First-principles data

Q: What does DFT (r2SCAN) give for VFe2Be [Fm-3m, cubic]?
A: The bulk elastic modulus is 219 GPa.

Task: estimate the DFT (PBE) result for SmRu2SiN [Cmcm, orthorhombic].
Answer: bulk elastic modulus 185 GPa

Task: estimate the r2SCAN+rVV10 result for RbMoS2 [P-1, triclinic].
Answer: bulk elastic modulus 78 GPa

Q: What does DFT (PBE) give for tetragonal tungsten silicide?
A: The bulk elastic modulus is 219 GPa.
Measurements on it find a bulk modulus of 222 GPa.